First-principles data

1. [Sb(C2H6O7P2)(OH)(H2O)] in water, seesaw, singlet, ligand bound by 2 phosphoryl O, protonated at alcohol O and phosphoryl O ×2; ligand, in any protonation state: 1-hydroxyethane-1,1-diphosphonate: ωB97M-V/SMD//B3LYP-D4 with no outer waters highest occupied molecular orbital (HOMO) energy -9.852 eV, LUMO energy (may be a diffuse state) 0.525 eV, solvation energy from a continuum solvent model -266.8 kJ mol⁻¹, total dipole moment 24.74 D
2. clean C54-TiSi2(001) surface, reaction MoO2Cl2 → MoO2Cl* + Cl* at a full inhibitor layer of butanethiol (bound by BuSH → C4H9S* + H*; 5.1 per nm²), less one molecule per cell,, 10 Pa gas pressure, 1.57 nm² cell: transition-state theory on rev-vdW-DF2//r2SCAN+rVV10 (remark: not checked against measurements; from a constrained structure, not a true saddle; other bonds change too; the slab has a lower form; with estimated vibrations) log10 of the reverse rate constant in s⁻¹ at 400 °C 12.4
3. gas-phase dissociation SiMe2⁻ → SiMe + CH3⁻: ωB97M-V//ωB97X-D3(BJ) (remark: not checked against measurements) E_diss at 0 K 3.49 eV
4. aqueous Si–N cleavage of the SiF3-N(SiH3)2 cluster model of SiN_x with water as the reactant and HF as the promoter, 3 additional explicit water molecules, 1 M etchant, associative mechanism: ωB97M-V/C-PCM//B3LYP-D4 (remark: this method missed its lab check; a structure keeps a stray imaginary mode) Gibbs free energy of the third intermediate (adduct) relative to the separated reactants at 25 °C -22.9 kJ mol⁻¹
5. freestanding corundum-type Ga2O3 (α phase, R-3c) nanosheet with (11-20) faces and a thickness of 2 cation layers, indices based on a 5.0 × 5.0 × 13.4 Å unit cell, bare surfaces: r2SCAN+rVV10 (remark: this method missed its lab check; it may have no barrier to the lower form; only metastable) (d_1,2 − d_bulk)/d_bulk for cation planes numbered from the surface (mean over both sides of the slab) -2.5 %
6. one In atom in Al(111) (substitutional site, top surface layer): rev-vdW-DF2 (remark: this method missed its lab check on pure metals) substitution energy E_sub with InH3 gas minus 3/2 H2 as the In reservoir and solid Al as the Al reservoir -2.16 eV, segregation energy relative to the equivalent site 4.7 Å below the surface (negative if this site is favored) -0.75 eV
7. dissociation of gaseous GaF(OH)2 into GaF(OH) and OH: CCSD(T)//ωB97X-D3(BJ) (remark: not checked against measurements) BDE(0 K) 4.41 eV
8. tetragonal (P4mm) PbTiO3(001) sandwiched between short-circuited Pd(001) electrodes, 17 cation planes thick, ending in TiO2, fcc Pd strained to fit the film, abrupt single-domain model, planes counted from the interface that the polarization points away from: r2SCAN+rVV10 (remark: not checked against measurements) out-of-plane polar shift between the cation and anion sublattices at cation layer 7 0.27 Å, out-of-plane polar shift between the cation and anion sublattices at cation layer 8 0.35 Å, out-of-plane polar shift between the cation and anion sublattices at cation layer 9 0.27 Å, out-of-plane polar shift between the cation and anion sublattices at cation layer 10 0.36 Å, out-of-plane polar shift between the cation and anion sublattices at cation layer 11 0.27 Å, out-of-plane polar shift between the cation and anion sublattices at cation layer 12 0.35 Å
9. a-InGaZnO4 (low density, 4.75 g/cc), O atom (bonded to 2 In and 1 Zn at 1.94 to 2.11 Å), sample 6, generated by quenching, no defect introduced: r2SCAN (remark: such values missed their lab check; a learned potential made the glass) ¹⁷O quadrupole coupling constant (C_Q) 5.61 MHz, EFG tensor asymmetry 0.49
10. gaseous WO2I⁺, cation of: iododioxotungsten: ωB97M-V//ωB97X-D3(BJ) lowest-energy spin multiplicity 1
11. gas-phase reaction Al(CH3CH(CH3)O)(CH3)2 → Al(CH3)3 + CH3CHO: transition-state theory on ωB97M-V//PBE0-D3(BJ) with Lindemann falloff (remark: this method missed its lab check on main-group rates; the saddle lies below the separated products) log10 of the pressure-dependent rate constant in s⁻¹ at 300 °C and 100 Pa of N2 -1.9
12. gas-phase reaction Ti(NMe2)3(OSiH3) → Ti(NMe2)3 + OSiH3: a collision-limit estimate on PBE0-D3(BJ) (remark: not checked against measurements) common logarithm of an upper bound on the high-pressure-limit rate constant in s⁻¹ at 200 °C -36.9, common logarithm of an upper bound on the high-pressure-limit rate constant in s⁻¹ at 300 °C -27.2, common logarithm of an upper bound on the high-pressure-limit rate constant in s⁻¹ at 400 °C -20.3
13. bare ruthenium(0001), reaction [C5H9O2]* + HfCl4 → Cl* + [C5H9O2]HfCl3* at a full inhibitor layer of pivalic acid (bound by tBuCOOH → C5H9O2* + ½ H2; 3.8 per nm²), less one molecule per cell,, 10 Pa gas pressure, 1.57 nm² cell: transition-state theory on optB88-vdW//r2SCAN+rVV10 (remark: not checked against measurements; an upper limit; other bonds change too; with estimated vibrations) log10 of the net rate per site in s⁻¹ at 150 °C, ignoring competing reactions 4.2, log10 of the net rate per site in s⁻¹ at 250 °C, ignoring competing reactions 4.1, log10 of the net rate per site in s⁻¹ at 350 °C, ignoring competing reactions 4.0
14. Ruddlesden-Popper Sr3Ti2O7 with 2 Sr replaced by K and 2 Ti replaced by Ta per 2 formula units, lowest arrangement found, stress-free, space group C2, the ideal Ruddlesden-Popper cell's axes a ≤ b, single domain at 0 K and fixed strain: r2SCAN+rVV10 with PBEsol's Born charges and ε∞ (remark: this method missed its lab check) smallest principal component of the static permittivity tensor 14.8, second-largest principal static dielectric constant 81.3, largest eigenvalue of the static dielectric tensor 83.2
15. polar orthorhombic (Pca21) ZrO2 with Ti on 12.5% of the cation sites, (001) film, 0% epitaxial strain, one Zr28Ti4O64 SQS supercell: r2SCAN+rVV10 Z*(Ti), mean 5.36 e, Z*(Zr), mean 5.42 e, Z*(O), mean -2.71 e
16. HI on Al/Ni-terminated NiAl(110) with 10.7 preadsorbed O atoms/nm², surface cell area 0.94 nm²: optB88-vdW//rev-vdW-DF2 (remark: the same calculation in rev-vdW-DF2 missed its lab check on clean surfaces; the surface itself rearranges; an adsorbed state may be short-lived) adsorption energy ΔE_ads (exothermic negative) -0.31 eV
17. H_i in a-In-Ga-Zn-O (In:Ga:Zn = 1:4:1), +1 charge, hydroxyl H on an O linked to Ga at 1.91, 1.93 Å, next O at 1.88 Å from H: r2SCAN (remark: a learned potential made the glass; this method's wavenumbers just missed their lab check) harmonic vibrational frequency of the O-H stretch 3413 cm⁻¹, O–H distance 0.983 Å, net charge on H by Bader partitioning 0.63 e
18. the gas-phase reaction Sn(SiH3)Cl3 → Sn(SiH3)Cl2 + Cl: PBE0-D3(BJ) ΔH_diss(298 K) of the bond 356.0 kJ mol⁻¹, entropy of reaction, ΔS_rxn (T = 298 K, P = 1 bar) 148 J/(mol K)
19. non-crystalline In–Ga–Zn oxide with [In]:[Ga]:[Zn] = 1:1:4, Zn atom (bonded to 4 O at 1.86 to 2.03 Å), sample 2, generated by quenching, no defect introduced: HSE06 on r2SCAN geometries (remark: such values missed their lab check; a learned potential made the glass) C_Q (e²qQ/h) of ⁶⁷Zn -23.4 MHz
20. an intermediate of the gas-phase ligand exchange Nb(CH3O)5 + Al(CH3)3 → Nb(CH3O)4(CH3) + Al(CH3O)(CH3)2, singlet, with both the old and the new bonds: ωB97X-D3(BJ) entropy relative to the separated reactants at 298 K and 1 bar -212.3 J/(mol K), sum of Hirshfeld atomic charges Σq over the fragment from reactant 1 0.17 e
21. amorphous Si3N4 film surface with NH2 and NH site densities of 4.3 and 4.3 nm⁻², respectively, reaction N-H* + Hf(OiPr)4 → N-Hf(OiPr)3* + iPrOH (Hf(OiPr)4 = tetraisopropoxohafnium) at a full inhibitor layer of acetylacetone (enol) (bound by Hacac + NH2* → C5H7O2* + NH3; 3.4 per nm²), less one molecule per cell,, 10 Pa gas pressure, 1.16 nm² cell: transition-state theory on r2SCAN+rVV10 (remark: not checked against measurements; from a constrained structure, not a true saddle; its edge-sharing tetrahedra may be unusually reactive; one patch of a glass that a learned potential made; the slab has a lower form; with estimated vibrations) log10 of the reaction probability per impingement at T = 250 °C -23.4
22. a-InGaO (In:Ga = 1:2), In atom (neighbours O at 2.01, 2.03, 2.05, 2.27 and 2.31 Å; nearest metal Ga at 3.00 Å; 5.1 Å from the defect) at an O vacancy (charge +1; the missing O was bonded to 3 Ga; nearest metals Ga at 1.8 Å, Ga at 2.0 Å, Ga at 2.2 Å, In at 3.3 Å and Ga at 3.4 Å): HSE06 on r2SCAN geometries (remark: not checked against measurements; a learned potential made the glass; this method's Ga and In couplings were 30 to 70% too small in two measured radicals; the isotropic part lacks core polarization; this form is never the stable one in HSE06) a_iso(¹¹⁵In) 40.8 MHz, principal ¹¹⁵In hyperfine coupling constant of least magnitude 38.4 MHz, intermediate-magnitude principal value of the ¹¹⁵In hyperfine tensor 38.7 MHz, principal hyperfine parameter Aii of ¹¹⁵In (largest in magnitude) 45.1 MHz
23. MoP [P-6m2], freestanding 1.12 nm (10-10) film, 8 atomic planes, asymmetric terminations, P-terminated upper surface with an ordered array of 9.7 Cl adatoms per nm², 300 K, current parallel to [1-210]: r2SCAN (remark: not checked against measurements; the adsorbed atoms are so close that they probably repel and overlap) G_ball/W (ΔEF = -0.2 eV) 8.38 G₀/nm, G_ball/W (ΔEF = -0.1 eV) 7.79 G₀/nm, G_ball/W (ΔEF = +0.1 eV) 7.60 G₀/nm, G_ball/W (ΔEF = +0.2 eV) 7.77 G₀/nm
24. α-Al2O3 [R-3c], interstitial Li, charge +1, no free-carrier scattering, 1e20 defects/cm³, averaged over directions: r2SCAN + T-matrix and Boltzmann transport (remark: this method missed its lab check on dopants that give free carriers; the defect's scattering is probably a little low) suppression of the phonon thermal conductivity at 300 K 7.9 %, defect contribution to the thermal resistivity at 300 K 2.2 m K/kW